[HSE06] monoclinic As2Se3 (P21/c), interstitial Ar, with the pure elements as reservoirs (remark: a lower state may be missing; the guest may have taken a host atom's site; not checked against measurements): defect formation energy of the +2 charge state for EF at the valence band edge = 1.34 eV
[HSE06] cubic yttrium sesquioxide (Ia-3, No. 206), Ca-Ca pair (Ca_Y–Ca_Y), charge -1, spin 1/2, on the Y site with 6 O at a mean 2.28 Å and the Y site with 6 O at a mean 2.28 Å, about C1 symmetry, nucleus: Ca with 6 O at 2.24 to 2.63 Å, part of the defect, 2.63 Å from the atom with the most spin (remark: this charge is never the stable one; the isotropic part lacks core polarization): ⁴³Ca Fermi-contact hyperfine constant = 4.24 MHz, anisotropic ⁴³Ca hyperfine constant b (A∥ = a + 2b) = -0.97 MHz